We ran MACE-MPA-0 (machine-learned potential) on hexagonal FeNiSn2 [P6/mmm] and found that its elastic tensor component C44 is 48.45 GPa and its frequency of the highest optical mode at Γ in the computed cell is 228.0 cm-1.
We ran DFT (PBEsol) on trigonal LiSbTe2(11-20) [P-3m1] (6.4 Å film) and found that its ionisation energy is 4.69 eV.